Simulation summary

otherwise clean AlAs(110), reaction SH* → S* + H* (decomposition of an adsorbed fragment; the group's H moves to a surface As atom that is three or more bonds from its site, and its S atom bonds to a surface Al atom that is two bonds from its site) at two bonded surface atoms (Al-SH and As-H), 1.36 nm² cell; r²SCAN+rVV10 (remark: the saddle covers only part of the step); TS bond length of the new H-As bond 2.53 angstrom; TS bond length of the new S-Al bond 3.04 angstrom; saddle-point distance R(S···H) of the bond broken in the reaction 1.36 angstrom